Relaxed structures from a DFT study of an O vacancy near the interface of orthorhombic HfO2(100) on amorphous SiO2

They can include metastable forms and reference structures, such as a clean host or a free molecule. Learned potentials proposed many of the starting structures, and made any amorphous part.

A reaction's end (H2Hf50O173Si37), relaxed in r2SCAN under constraints:
262
Lattice="11.2608 0 0 0.0512 11.2991 0 0 0 25.829" pbc="T T T"
O 9.637 7.993 0.011
O 11.153 10.228 0.021
O 6.696 1.088 0.126
O 2.858 6.019 0.157
O 4.914 7.658 0.224
O 9.263 1.908 0.286
O 0.321 6.763 0.325
O 7.223 8.848 0.278
O 4.854 4.155 0.416
O 2.439 10.923 0.376
Hf 2.401 1.835 0.921
Hf 9.062 4.125 0.928
Hf 1.073 4.95 0.922
Hf 3.543 9.314 1.111
Hf 11.264 8.583 1.18
Hf 6.801 10.703 1.245
Hf 5.871 2.798 1.343
Hf 4.608 5.887 1.279
Hf 10.43 0.618 1.416
Hf 8.199 7.397 1.413
O 8.756 10.7 1.741
O 4.221 1.599 1.768
O 10.843 3.697 1.825
O 6.54 6.205 1.893
O 1.863 8.401 1.89
O 0.946 1.1 2.433
O 7.669 3.33 2.397
O 1.985 3.398 2.38
O 5.341 10.044 2.408
O 3.216 5.574 2.65
O 8.863 5.599 2.56
O 9.909 7.912 2.553
O 6.466 1.022 2.701
O 4.173 7.877 2.67
O 11.015 10.201 2.656
O 0.732 6.096 2.947
O 5.285 3.983 3.042
O 7.5 8.611 3.022
O 3.03 10.65 2.985
O 9.76 1.613 3.103
Hf 4.606 0.504 3.594
Hf 0.229 2.843 3.604
Hf 7.056 5.092 3.62
Hf 2.438 7.302 3.62
Hf 9.252 9.696 3.685
Hf 3.352 4.002 3.931
Hf 7.914 1.813 4.005
Hf 10.291 6.278 3.996
Hf 5.647 8.546 3.997
Hf 1.284 10.863 3.968
O 3.383 1.896 4.377
O 10.257 4.229 4.499
O 1.283 8.767 4.489
O 8.061 11.069 4.513
O 5.831 6.449 4.552
O 0.498 1.292 5.001
O 7.288 3.555 5.017
O 9.577 8.114 5.033
O 5.05 10.307 5.007
O 2.736 5.795 5.105
O 1.609 3.548 5.178
O 8.42 5.862 5.206
O 10.688 10.36 5.226
O 6.126 1.333 5.282
O 3.965 7.996 5.277
O 4.386 4.057 5.699
O 0.178 6.524 5.714
O 6.954 8.809 5.687
O 2.451 11.032 5.722
O 9.12 2.04 5.754
Hf 2.313 1.81 6.249
Hf 4.54 6.107 6.195
Hf 0.13 8.64 6.239
Hf 9.033 4.097 6.279
Hf 6.82 10.906 6.27
H 6.181 4.967 6.533
Hf 8.248 7.523 6.529
Hf 10.332 0.651 6.586
Hf 3.653 9.61 6.609
Hf 5.84 2.967 6.659
Hf 1.347 5.119 6.66
O 1.917 8.508 7.13
O 8.654 10.791 7.134
O 4.11 1.74 7.171
O 10.851 4.006 7.165
O 0.839 1.165 7.563
O 9.939 7.955 7.622
O 5.409 10.211 7.611
O 3.148 5.636 7.698
H 6.182 6.631 7.673
O 7.679 3.42 7.77
O 8.609 5.772 7.779
O 11.023 10.201 7.786
O 6.511 1.18 7.92
O 1.964 3.395 7.905
O 4.218 8 7.925
O 7.555 8.583 8.321
O 9.752 1.711 8.428
O 0.755 6.228 8.351
O 3.075 10.789 8.36
O 5.225 3.916 8.476
Hf 4.729 0.657 8.913
Hf 0.172 2.877 8.924
Hf 6.896 5.201 8.922
Hf 2.503 7.408 8.889
Hf 9.21 9.746 8.86
Hf 1.237 10.802 9.127
Hf 10.149 6.401 9.162
Hf 7.9 1.936 9.334
Hf 5.709 8.65 9.251
Hf 3.387 4.029 9.361
O 1.215 8.749 9.647
O 10.226 4.334 9.783
O 5.661 6.556 9.754
O 8.233 11.222 9.935
O 3.5 1.95 9.966
O 0.637 1.231 10.083
O 9.559 8.15 10.201
O 5.173 10.426 10.179
O 2.711 5.829 10.266
O 10.673 10.36 10.336
O 7.245 3.725 10.419
O 8.362 5.963 10.377
O 6.147 1.461 10.584
O 1.572 3.548 10.598
O 3.873 8.175 10.575
O 11.235 6.542 10.992
O 6.963 8.908 10.964
O 9.098 2.211 11.142
O 4.594 4.279 11.074
O 2.26 10.817 11.113
Hf 0.113 8.646 11.41
Hf 2.168 1.556 11.493
Hf 8.996 4.273 11.481
Hf 4.436 6.387 11.472
Hf 6.697 10.925 11.622
Hf 9.942 0.418 11.657
Hf 1.22 5.277 11.843
Hf 8.196 7.542 11.835
Hf 5.883 3.049 12.101
O 6.359 6.322 12.181
O 1.79 8.196 12.289
Hf 3.325 9.458 12.288
O 10.812 3.986 12.477
O 0.28 1.482 12.592
O 8.431 11.03 12.552
O 2.988 5.792 12.842
O 3.47 1.026 12.937
O 9.866 8.165 12.861
O 10.966 10.296 12.907
O 8.767 5.787 12.97
O 5.154 10.353 13.027
O 6.086 1.257 13.095
O 1.899 3.279 13.228
O 7.463 3.782 13.215
O 4.604 7.705 13.204
Si 0.284 2.878 13.383
O 4.547 3.425 13.599
Si 6.091 7.193 13.593
O 7.281 8.237 13.552
Si 4.784 0.508 13.744
O 0.772 5.837 13.772
Si 10.312 9.267 13.993
Si 7.817 5.128 14.136
O 2.715 9.839 14.166
Si 2.251 6.101 14.328
Si 3.154 3.497 14.369
O 6.489 5.977 14.639
O 11.009 2.709 14.847
O 0.312 8.709 14.82
O 9.178 9.612 15.096
O 2.854 4.859 15.179
O 2.528 7.415 15.199
Si 1.885 8.906 15.172
O 4.758 0.665 15.374
O 2.834 2.32 15.444
O 8.723 4.958 15.459
O 0.388 0.303 15.937
Si 11.04 1.775 16.165
Si 4.083 1.813 16.335
O 9.484 7.356 16.411
O 5.016 3.151 16.505
O 9.486 1.573 16.561
Si 9.183 8.947 16.589
Si 9.402 5.77 16.698
O 1.808 9.52 16.691
O 10.804 5.033 17.048
Si 0.572 10.471 17.117
O 0.563 2.634 17.288
O 7.466 3.089 17.253
O 7.755 9.151 17.385
O 10.418 9.678 17.368
Si 6.008 3.587 17.706
O 3.665 1.378 17.848
Si 8.659 2.178 17.805
Si 11.056 3.81 18.096
O 6.065 5.159 18.12
O 8.606 5.567 18.075
O 0.84 0.013 18.467
O 8.016 0.957 18.631
O 9.694 3.099 18.66
Si 7.051 8.911 18.854
O 5.551 2.748 19.009
Si 7.312 5.808 18.971
O 5.437 9.057 19.147
Si 4.244 1.848 19.309
O 0.674 4.305 19.332
O 7.285 7.379 19.259
O 1.268 6.891 19.664
Si 8.406 0.094 19.933
O 7.772 9.938 19.874
Si 0.322 10.938 19.931
O 0.53 9.357 20.04
O 10.035 11.266 20.036
O 4.712 0.545 20.115
O 3.284 2.666 20.352
O 7.46 5.072 20.397
Si 1.157 5.428 20.353
O 3.067 8.735 20.393
Si 1.535 8.229 20.544
Si 4.677 8.787 20.577
O 2.627 5.106 20.909
O 0.998 0.461 21.097
O 7.943 0.912 21.221
O 5.078 4.363 21.16
O 5.177 7.432 21.318
Si 3.569 3.909 21.391
O 0.172 5.517 21.642
Si 4.689 0.183 21.697
Si 6.572 4.631 21.669
O 5.076 9.913 21.679
O 1.06 7.938 22.072
O 3.26 0.429 22.346
O 7.216 3.28 22.253
Si 7.224 1.684 22.403
Si 1.69 0.668 22.523
O 5.731 1.086 22.539
O 6.474 5.775 22.816
Si 0.437 6.622 22.805
Si 5.443 7.027 22.868
O 3.391 3.674 22.993
O 1.398 2.147 23.115
O 4.06 6.705 23.627
O 1.225 10.888 23.63
O 8.09 1.407 23.749
O 10.336 6.78 23.655
O 6.155 8.223 23.729
O 1.591 6.211 23.844
Si 2.522 2.853 24.09
Si 2.797 6.967 24.643
O 3.321 1.74 24.927
Si 7.898 1.927 25.24
Si 10.126 6.445 25.242
O 2.619 8.492 25.151
Si 5.852 8.687 25.23
Si 1.14 11.064 25.216
O 1.872 3.579 25.448
O 10.618 4.787 25.474
O 7.405 3.428 25.591
O 5.184 10.114 25.617
O 0.582 1.237 25.733
O 8.58 5.903 25.795

A reaction's end (H2Hf50O173Si37), relaxed in r2SCAN:
262
Lattice="11.2608 0 0 0.0512 11.2991 0 0 0 25.829" pbc="T T T"
O 9.644 8.007 0.006
O 11.158 10.249 0.03
O 6.704 1.101 0.138
O 2.866 6.036 0.177
O 4.927 7.666 0.223
O 9.269 1.934 0.296
O 0.328 6.782 0.334
O 7.232 8.868 0.261
O 4.856 4.169 0.427
O 2.444 10.939 0.384
Hf 2.402 1.862 0.936
Hf 9.071 4.143 0.941
Hf 1.082 4.972 0.941
Hf 3.543 9.323 1.101
Hf 11.261 8.602 1.187
Hf 4.616 5.901 1.294
Hf 6.806 10.711 1.252
Hf 10.426 0.639 1.43
Hf 5.876 2.814 1.355
Hf 8.202 7.414 1.404
O 8.758 10.727 1.742
O 4.225 1.614 1.769
O 10.857 3.719 1.837
O 6.548 6.223 1.897
O 1.86 8.431 1.897
O 0.95 1.117 2.441
O 2.008 3.422 2.409
O 7.674 3.351 2.416
O 5.328 10.069 2.404
O 9.901 7.927 2.549
O 8.867 5.615 2.565
O 6.469 1.042 2.716
O 3.229 5.591 2.675
O 4.17 7.896 2.661
O 11 10.216 2.669
O 5.295 4.001 3.047
O 0.738 6.119 2.956
O 7.488 8.654 2.983
O 3.026 10.682 3.003
O 9.768 1.648 3.107
Hf 4.6 0.536 3.593
Hf 0.252 2.865 3.606
Hf 7.052 5.114 3.632
Hf 2.44 7.314 3.629
Hf 9.236 9.699 3.704
Hf 7.919 1.851 4.017
Hf 3.399 4.061 3.998
Hf 10.285 6.296 4.005
Hf 5.644 8.584 3.978
Hf 1.271 10.864 3.968
O 3.428 1.952 4.415
O 10.268 4.239 4.511
O 5.827 6.471 4.547
O 1.276 8.773 4.497
O 8.091 11.123 4.516
O 0.505 1.307 5.005
O 9.571 8.105 5.024
O 5.048 10.346 5.007
O 7.269 3.599 5.066
O 2.765 5.841 5.143
O 1.641 3.568 5.202
O 8.418 5.863 5.21
O 10.685 10.359 5.237
O 6.145 1.355 5.299
O 3.978 8.052 5.262
O 7.02 8.908 5.601
O 4.529 4.169 5.728
O 0.184 6.517 5.72
O 2.443 11.045 5.719
O 9.132 2.058 5.76
Hf 0.103 8.62 6.24
Hf 2.302 1.807 6.252
Hf 9.045 4.109 6.281
Hf 4.613 6.264 6.288
Hf 6.827 10.919 6.26
Hf 8.137 7.517 6.536
Hf 10.325 0.646 6.583
Hf 3.639 9.637 6.595
Hf 5.833 2.939 6.685
Hf 1.374 5.127 6.662
H 6.161 5.103 7.027
H 6.297 7.025 6.97
O 1.917 8.503 7.122
O 8.657 10.797 7.143
O 4.109 1.699 7.151
O 10.857 4.016 7.183
O 0.834 1.144 7.571
O 9.898 7.924 7.614
O 5.404 10.186 7.608
O 3.184 5.599 7.716
O 7.686 3.366 7.765
O 8.552 5.748 7.791
O 11.02 10.177 7.786
O 6.513 1.134 7.932
O 1.967 3.371 7.906
O 4.23 7.943 7.853
O 0.761 6.227 8.35
O 7.534 8.581 8.309
O 9.757 1.692 8.434
O 3.075 10.767 8.368
O 5.223 3.696 8.564
Hf 9.216 9.719 8.844
Hf 4.726 0.656 8.922
Hf 0.173 2.857 8.924
Hf 6.889 5.073 8.935
Hf 2.498 7.39 8.866
Hf 10.129 6.375 9.138
Hf 1.23 10.784 9.127
Hf 5.693 8.662 9.215
Hf 7.908 1.883 9.334
Hf 3.382 3.989 9.361
O 5.648 6.504 9.548
O 1.216 8.729 9.639
O 10.23 4.309 9.785
O 8.234 11.187 9.939
O 3.479 1.911 9.983
O 0.623 1.208 10.096
O 9.555 8.123 10.187
O 5.153 10.414 10.186
O 2.7 5.806 10.254
O 10.67 10.329 10.332
O 7.261 3.675 10.421
O 8.368 5.926 10.373
O 3.888 8.144 10.505
O 6.149 1.426 10.598
O 1.575 3.523 10.603
O 6.949 8.878 10.929
O 11.226 6.516 10.98
O 9.106 2.18 11.149
O 4.616 4.274 11.066
O 2.248 10.789 11.112
Hf 4.43 6.359 11.41
Hf 0.12 8.616 11.399
Hf 2.155 1.524 11.506
Hf 9.011 4.246 11.481
Hf 6.699 10.89 11.624
Hf 9.948 0.388 11.659
Hf 1.223 5.262 11.829
Hf 8.206 7.521 11.799
Hf 5.882 3.011 12.103
O 6.354 6.336 12.094
O 1.811 8.159 12.257
Hf 3.335 9.435 12.267
O 10.815 3.972 12.488
O 8.435 10.993 12.549
O 0.271 1.461 12.609
O 3.016 5.771 12.813
O 9.867 8.14 12.849
O 3.471 0.996 12.938
O 10.978 10.266 12.901
O 8.752 5.772 12.956
O 5.156 10.327 13.032
O 6.091 1.228 13.106
O 4.596 7.7 13.133
O 1.896 3.256 13.235
O 7.455 3.763 13.206
Si 0.281 2.86 13.396
Si 6.082 7.188 13.525
O 7.275 8.226 13.513
O 4.542 3.389 13.586
Si 4.784 0.481 13.748
O 0.8 5.827 13.755
Si 10.319 9.236 13.985
Si 7.796 5.118 14.117
O 2.71 9.822 14.134
Si 2.283 6.089 14.301
Si 3.155 3.473 14.366
O 6.449 5.962 14.565
O 0.322 8.671 14.804
O 11.004 2.693 14.862
Si 1.894 8.886 15.148
O 9.192 9.592 15.093
O 2.876 4.847 15.161
O 2.56 7.404 15.17
O 4.752 0.645 15.378
O 2.833 2.307 15.45
O 8.681 4.969 15.456
O 0.396 0.293 15.95
Si 11.036 1.759 16.181
Si 4.085 1.8 16.337
O 9.489 7.345 16.409
O 5.018 3.14 16.494
O 9.483 1.548 16.583
Si 9.198 8.937 16.591
Si 9.389 5.761 16.692
O 1.826 9.502 16.665
O 10.785 5.004 17.024
Si 0.597 10.45 17.118
O 7.465 3.089 17.24
O 0.554 2.618 17.308
O 7.775 9.152 17.392
O 10.444 9.657 17.365
Si 6.008 3.591 17.692
Si 8.645 2.172 17.812
O 3.674 1.373 17.853
Si 11.041 3.803 18.098
O 6.067 5.166 18.098
O 8.609 5.568 18.078
O 0.946 11.265 18.476
O 7.973 0.973 18.649
O 9.679 3.095 18.666
Si 7.061 8.914 18.86
O 5.546 2.767 19.003
Si 7.308 5.808 18.965
O 5.447 9.068 19.152
Si 4.25 1.856 19.311
O 0.652 4.319 19.328
O 7.283 7.379 19.259
O 1.248 6.902 19.667
Si 8.409 0.102 19.933
O 7.788 9.938 19.881
Si 0.328 10.941 19.934
O 9.992 0.001 19.961
O 4.735 0.562 20.122
O 0.503 9.361 20.097
O 3.281 2.67 20.348
O 7.449 5.067 20.387
Si 1.146 5.435 20.352
O 3.061 8.738 20.366
Si 1.532 8.232 20.555
Si 4.67 8.792 20.573
O 2.622 5.11 20.891
O 0.975 0.478 21.109
O 7.98 0.897 21.248
O 5.069 4.37 21.161
O 5.166 7.437 21.317
Si 3.559 3.914 21.389
Si 4.688 0.191 21.701
Si 6.566 4.63 21.663
O 0.177 5.516 21.652
O 5.048 9.917 21.682
O 1.099 7.923 22.09
O 7.208 3.274 22.239
O 3.256 0.466 22.333
Si 7.235 1.68 22.41
Si 1.684 0.688 22.529
O 5.747 1.068 22.549
O 6.477 5.779 22.806
Si 0.454 6.614 22.818
Si 5.442 7.03 22.866
O 3.379 3.686 22.99
O 1.388 2.165 23.124
O 4.065 6.701 23.631
O 1.235 10.906 23.64
O 10.35 6.786 23.66
O 6.153 8.23 23.722
O 8.098 1.43 23.763
O 1.6 6.198 23.863
Si 2.515 2.87 24.099
Si 2.807 6.968 24.651
O 3.315 1.757 24.933
O 2.63 8.496 25.149
Si 10.136 6.458 25.248
Si 5.856 8.698 25.224
Si 1.144 11.087 25.227
Si 7.902 1.946 25.254
O 1.875 3.599 25.46
O 10.627 4.803 25.49
O 7.406 3.446 25.61
O 5.186 10.124 25.612
O 0.585 1.258 25.745
O 8.588 5.915 25.796

A reaction's end (H2Hf50O173Si37), relaxed in HSE06 under constraints:
262
Lattice="11.2608 0 0 0.0512 11.2991 0 0 0 25.829" pbc="T T T"
O 9.645 7.982 0.02
O 11.168 10.216 0.031
O 6.712 1.081 0.138
O 2.868 6.01 0.152
O 4.928 7.652 0.228
O 9.272 1.907 0.283
O 0.33 6.761 0.324
O 7.233 8.847 0.274
O 4.876 4.159 0.419
O 2.447 10.921 0.378
Hf 2.4 1.825 0.923
Hf 9.071 4.121 0.932
Hf 1.081 4.951 0.93
Hf 3.55 9.308 1.115
Hf 11.267 8.571 1.19
Hf 5.879 2.797 1.347
Hf 4.615 5.883 1.283
Hf 6.806 10.693 1.254
Hf 10.431 0.608 1.416
Hf 8.2 7.392 1.415
O 8.761 10.703 1.748
O 4.222 1.611 1.774
O 10.848 3.712 1.837
O 6.543 6.21 1.905
O 1.868 8.409 1.898
O 0.941 1.099 2.433
O 7.668 3.333 2.402
O 1.982 3.392 2.383
O 5.337 10.046 2.413
O 3.206 5.571 2.641
O 8.859 5.602 2.566
O 9.902 7.913 2.558
O 6.464 1.021 2.704
O 4.173 7.874 2.671
O 11.013 10.198 2.659
O 0.731 6.115 2.945
O 5.287 3.999 3.036
O 7.499 8.628 3.01
O 3.032 10.66 2.984
O 9.764 1.619 3.096
Hf 4.604 0.502 3.593
Hf 0.228 2.837 3.605
Hf 7.056 5.09 3.625
Hf 2.436 7.298 3.619
Hf 9.251 9.692 3.688
Hf 3.354 4 3.929
Hf 7.917 1.81 4.008
Hf 10.29 6.276 4
Hf 5.648 8.545 4
Hf 1.284 10.858 3.97
O 3.395 1.903 4.383
O 10.27 4.236 4.507
O 1.293 8.771 4.495
O 8.073 11.075 4.519
O 5.844 6.458 4.558
O 0.508 1.287 5.001
O 7.299 3.554 5.017
O 9.582 8.111 5.037
O 5.058 10.309 5.008
O 2.746 5.792 5.099
O 1.618 3.545 5.179
O 8.431 5.86 5.21
O 10.695 10.356 5.227
O 6.141 1.333 5.286
O 3.975 7.995 5.28
O 9.135 2.046 5.747
O 4.402 4.067 5.687
O 0.19 6.532 5.708
O 6.967 8.817 5.678
O 2.463 11.038 5.715
Hf 2.316 1.806 6.246
Hf 4.545 6.103 6.191
Hf 0.133 8.637 6.24
Hf 9.036 4.095 6.281
Hf 6.825 10.904 6.27
H 6.202 4.971 6.527
Hf 8.248 7.523 6.532
Hf 10.334 0.648 6.587
Hf 3.655 9.611 6.611
Hf 5.844 2.968 6.659
Hf 1.349 5.119 6.658
O 1.92 8.523 7.136
O 8.657 10.801 7.141
O 4.114 1.757 7.175
O 10.854 4.02 7.171
O 0.837 1.171 7.56
O 9.937 7.958 7.622
O 5.408 10.219 7.608
O 3.146 5.646 7.69
H 6.175 6.646 7.675
O 7.678 3.423 7.77
O 8.606 5.777 7.781
O 11.023 10.206 7.787
O 6.508 1.187 7.922
O 1.963 3.404 7.905
O 4.215 8.014 7.932
O 0.759 6.24 8.342
O 7.556 8.592 8.312
O 9.756 1.723 8.42
O 3.077 10.804 8.351
O 5.227 3.935 8.466
Hf 4.728 0.659 8.908
Hf 0.174 2.877 8.919
Hf 6.897 5.201 8.923
Hf 2.501 7.41 8.887
Hf 9.214 9.744 8.86
Hf 1.241 10.799 9.129
Hf 10.154 6.396 9.163
Hf 7.904 1.935 9.332
Hf 5.712 8.655 9.252
Hf 3.39 4.027 9.359
O 1.22 8.754 9.651
O 10.238 4.339 9.789
O 5.673 6.567 9.755
O 8.253 11.23 9.944
O 3.511 1.957 9.971
O 0.648 1.233 10.076
O 9.564 8.147 10.2
O 5.187 10.434 10.172
O 2.72 5.829 10.262
O 10.679 10.359 10.336
O 7.254 3.727 10.414
O 8.372 5.96 10.377
O 6.16 1.465 10.584
O 1.584 3.549 10.598
O 3.881 8.178 10.576
O 11.246 6.543 10.984
O 6.977 8.92 10.956
O 9.104 2.216 11.132
O 4.607 4.289 11.065
O 2.269 10.822 11.108
Hf 0.109 8.644 11.408
Hf 2.167 1.556 11.49
Hf 9.001 4.272 11.481
Hf 4.441 6.39 11.466
Hf 6.698 10.931 11.623
Hf 9.933 0.418 11.654
Hf 1.224 5.274 11.841
Hf 8.193 7.542 11.83
Hf 5.884 3.051 12.094
O 6.363 6.331 12.179
O 1.787 8.202 12.285
Hf 3.321 9.455 12.292
O 10.816 3.986 12.479
O 0.279 1.487 12.58
O 8.424 11.054 12.557
O 2.99 5.795 12.835
O 3.459 1.027 12.942
O 9.862 8.166 12.858
O 10.95 10.295 12.904
O 8.765 5.79 12.967
O 5.145 10.364 13.021
O 6.074 1.262 13.088
O 1.894 3.279 13.234
O 7.459 3.793 13.208
O 4.606 7.705 13.197
Si 0.283 2.874 13.382
O 7.277 8.243 13.543
O 4.539 3.422 13.583
Si 6.092 7.2 13.587
Si 4.774 0.515 13.74
O 0.782 5.832 13.765
Si 10.306 9.264 13.992
Si 7.81 5.137 14.129
O 2.715 9.832 14.17
Si 2.256 6.102 14.32
Si 3.155 3.499 14.364
O 6.485 5.986 14.63
O 10.996 2.688 14.838
O 0.308 8.713 14.814
O 9.175 9.6 15.098
O 2.863 4.863 15.169
O 2.52 7.413 15.195
Si 1.88 8.905 15.17
O 4.757 0.67 15.368
O 2.84 2.33 15.443
O 8.707 4.972 15.458
O 0.373 0.303 15.951
Si 11.023 1.772 16.166
Si 4.086 1.817 16.33
O 9.479 7.354 16.422
O 5.018 3.151 16.501
O 9.47 1.574 16.562
Si 9.18 8.942 16.593
Si 9.387 5.77 16.701
O 1.799 9.518 16.686
O 10.785 5.03 17.051
Si 0.565 10.466 17.121
O 0.543 2.637 17.284
O 7.456 3.082 17.262
O 7.756 9.149 17.391
O 10.416 9.671 17.366
Si 6.001 3.588 17.705
O 3.667 1.381 17.84
Si 8.65 2.173 17.809
Si 11.038 3.808 18.096
O 6.059 5.159 18.116
O 8.593 5.566 18.077
O 0.834 0.001 18.474
O 8.018 0.954 18.642
O 9.681 3.095 18.66
Si 7.045 8.908 18.855
O 5.536 2.757 19.006
Si 7.3 5.807 18.971
O 5.432 9.049 19.147
Si 4.236 1.852 19.301
O 0.649 4.298 19.336
O 7.278 7.377 19.258
O 1.248 6.875 19.66
Si 8.405 0.087 19.94
O 7.758 9.938 19.876
Si 0.316 10.921 19.935
O 0.532 9.344 20.032
O 10.03 11.239 20.037
O 4.704 0.551 20.109
O 3.276 2.665 20.341
O 7.438 5.072 20.396
Si 1.143 5.417 20.354
O 3.061 8.699 20.376
Si 1.526 8.21 20.535
Si 4.665 8.777 20.571
O 2.617 5.096 20.891
O 0.98 0.439 21.111
O 7.96 0.908 21.231
O 5.063 4.355 21.182
O 5.178 7.437 21.325
Si 3.552 3.901 21.387
Si 4.676 0.185 21.687
Si 6.561 4.627 21.672
O 0.175 5.507 21.653
O 5.037 9.913 21.669
O 1.047 7.931 22.06
O 7.205 3.272 22.245
O 3.252 0.452 22.336
Si 7.223 1.678 22.401
Si 1.68 0.658 22.529
O 5.736 1.067 22.524
O 6.473 5.776 22.813
Si 0.438 6.62 22.807
Si 5.447 7.03 22.87
O 3.348 3.662 22.982
O 1.371 2.129 23.127
O 4.07 6.709 23.633
O 1.24 10.872 23.638
O 10.342 6.771 23.662
O 6.158 8.225 23.732
O 8.081 1.41 23.752
O 1.601 6.231 23.841
Si 2.497 2.842 24.091
Si 2.809 6.968 24.648
O 3.305 1.739 24.925
Si 7.904 1.923 25.245
Si 10.135 6.439 25.249
O 2.639 8.487 25.164
Si 5.86 8.681 25.233
Si 1.149 11.054 25.221
O 1.862 3.568 25.454
O 10.624 4.788 25.487
O 7.413 3.42 25.602
O 5.196 10.105 25.629
O 0.584 1.221 25.737
O 8.592 5.899 25.804
